Computed values

[r2SCAN meta-GGA] Sc₄Mn₂Ga₃C₃ in C2/c: resistivity–mean free path product along the worst axis = 393 ×10⁻¹⁶ Ω m²
[r2SCAN meta-GGA] Ca₅LaGa₆ in Cmmm: resistivity–mean free path product along the worst axis = 20.0 ×10⁻¹⁶ Ω m²
[r2SCAN meta-GGA] Cr₅FeIr₆ in Immm: resistivity–mean free path product along the worst axis = 15.1 ×10⁻¹⁶ Ω m²
[r2SCAN meta-GGA] HfCo₄B₄ in P4₂/n: resistivity–mean free path product along the worst axis = 79.7 ×10⁻¹⁶ Ω m²
[r2SCAN meta-GGA] Zn₃Al₅ in P4/mmm: resistivity–mean free path product along the worst axis = 8.44 ×10⁻¹⁶ Ω m²
[r2SCAN meta-GGA] CaCuZn₁₁ in C2/m: resistivity–mean free path product along the worst axis = 12.0 ×10⁻¹⁶ Ω m²
[r2SCAN meta-GGA] La4Pt2Ag5 in P2/m: resistivity–mean free path product along the worst axis = 27.3 ×10⁻¹⁶ Ω m²
[r2SCAN meta-GGA] ordered MnCoPdGa₀.₅Al₀.₅ in P4̄m2: resistivity–mean free path product along the worst axis = 13.6 ×10⁻¹⁶ Ω m², transport spin polarization = 92 %
[r2SCAN meta-GGA] ScPdGa4 in Cmcm: resistivity–mean free path product along the worst axis = 30.8 ×10⁻¹⁶ Ω m²
[r2SCAN meta-GGA] Ca₈IrPd₂ in C2/m: resistivity–mean free path product along the worst axis = 32.0 ×10⁻¹⁶ Ω m²
[r2SCAN meta-GGA] Y2IrAuC in P4/mmm: resistivity–mean free path product along the worst axis = 20.0 ×10⁻¹⁶ Ω m²
[r2SCAN meta-GGA] CuCo3Sn2S8 in Imm2: resistivity–mean free path product along the worst axis = 676 ×10⁻¹⁶ Ω m², transport spin polarization = -100 %
[r2SCAN meta-GGA] Ca₃Rh₂P₂ in Pbcm: resistivity–mean free path product along the worst axis = 286 ×10⁻¹⁶ Ω m²
[r2SCAN+U] GdYb2VO6 in C2/m: resistivity–mean free path product along the worst axis = 193 ×10⁻¹⁶ Ω m², transport spin polarization = 100 %
[r2SCAN meta-GGA] In₆GaSn₅ in Immm: resistivity–mean free path product along the worst axis = 15.7 ×10⁻¹⁶ Ω m²
[r2SCAN meta-GGA] Hf₂Cr₄Si₅ in Ibam: resistivity–mean free path product along the worst axis = 62.1 ×10⁻¹⁶ Ω m²
[r2SCAN meta-GGA] VMnAlB2 in Amm2: resistivity–mean free path product along the worst axis = 41.3 ×10⁻¹⁶ Ω m²
[r2SCAN meta-GGA] Hf6ZnAs2 in P-62m: resistivity–mean free path product along the worst axis = 58.1 ×10⁻¹⁶ Ω m²
[r2SCAN meta-GGA] Mg₂IrSi₂ in P4/mbm: resistivity–mean free path product along the worst axis = 34.4 ×10⁻¹⁶ Ω m²
[r2SCAN meta-GGA] Zr3Pd2Zn4 in Cccm: resistivity–mean free path product along the worst axis = 40.2 ×10⁻¹⁶ Ω m²
[r2SCAN meta-GGA] YNiAl in Pbcm: resistivity–mean free path product along the worst axis = 20.8 ×10⁻¹⁶ Ω m²
[r2SCAN meta-GGA] Ca₃Cu₄Zn₂ in C2/m: resistivity–mean free path product along the worst axis = 19.0 ×10⁻¹⁶ Ω m²
[r2SCAN meta-GGA] FeNi₆Zn₂ in P6̄2m: resistivity–mean free path product along the worst axis = 14.8 ×10⁻¹⁶ Ω m², transport spin polarization = 55 %
[r2SCAN meta-GGA] Sr2Au3AlSn4 in P-4m2: resistivity–mean free path product along the worst axis = 86.4 ×10⁻¹⁶ Ω m²
[r2SCAN meta-GGA] MgRuP in P6̄2m: resistivity–mean free path product along the worst axis = 69.0 ×10⁻¹⁶ Ω m²
[r2SCAN meta-GGA] Ca₆Au₂Ga in Fmmm: resistivity–mean free path product along the worst axis = 42.4 ×10⁻¹⁶ Ω m²
[r2SCAN meta-GGA] Nb3Mo4 in R-3: resistivity–mean free path product along the worst axis = 7.47 ×10⁻¹⁶ Ω m²
[r2SCAN meta-GGA] Ca₄Hg₃Sb in I4/mmm: resistivity–mean free path product along the worst axis = 30.9 ×10⁻¹⁶ Ω m²
[r2SCAN meta-GGA] CuHfSnS₄ in Imma: resistivity–mean free path product along the worst axis = 49.0 ×10⁻¹⁶ Ω m²
[r2SCAN meta-GGA] LaY₃ in R3̄m: resistivity–mean free path product along the worst axis = 41.1 ×10⁻¹⁶ Ω m²
[r2SCAN meta-GGA] Yb₂Cr₂C₃ in C2/m: resistivity–mean free path product along the worst axis = 82.7 ×10⁻¹⁶ Ω m²
[r2SCAN meta-GGA] V₈W₃Al in R3m: resistivity–mean free path product along the worst axis = 15.8 ×10⁻¹⁶ Ω m²